Calculated properties

optB88-vdW//rev-vdW-DF2 predicts that RuH(PF3)2 adsorbed on Ru/Si-terminated CsCl-type RuSi(110) precovered with 12.3 Si per nm² (0.97 nm² cell) (remark: the same calculation in rev-vdW-DF2 missed its lab check on clean surfaces; the surface itself rearranges) has a formation energy (reference phases: Ru(s), HF(g), PH3(g), H2(g)) of -5.69 eV and a shift in adsorption energy vs. the clean surface (positive if weaker) of -0.41 eV.
harmonic transition-state theory on rev-vdW-DF2 gives H2O* → OH* + H* on acac-precovered Ir(111) (3.1 acac/nm²) (1.61 nm² cell, acac: acetylacetonate) (remark: this method missed its lab check on clean surfaces' barriers; the layer rearranges into a lower form than its reference; the layer has a lower arrangement that the search missed; the barrier may be too high, as the path starts above the reactants' lowest state; counts from the reactant's rearranged layer; the top may be too high, as its layer is in a higher form than the reactant's; the search may have missed a lower arrangement of the layer) a log10 of the forward rate constant in s⁻¹ at 200 °C of 4.1, a log10 of the forward rate constant in s⁻¹ at 300 °C of 5.7 and a log10 of the forward rate constant in s⁻¹ at 400 °C of 6.8.